DFT-r2SCAN predicts that the orthorhombic AlGa2PtLa(100) surface (space group Imm2, #44) (17.0 Å film) has an average nearest-neighbour interatomic distance of 2.638 Å, a film thickness t from the outermost nuclear positions of 15.26 Å and a shortest interatomic contact of 2.424 Å.